low-density non-crystalline InGaZnO4 (mass density 4.75 g/cm³), O atom (bonded to 1 In, 1 Ga and 1 Zn; 3.28 Å from the defect) at interstitial H (charge +1; as a hydroxyl; nearest metals In at 2.8 Å, In at 2.8 Å, Ga at 2.8 Å, In at 2.9 Å and Ga at 2.9 Å) by DFT (r2SCAN) (remark: such values missed their lab check; a learned potential made the glass) → C_Q(¹⁷O) 3.85 MHz, EFG tensor asymmetry 0.65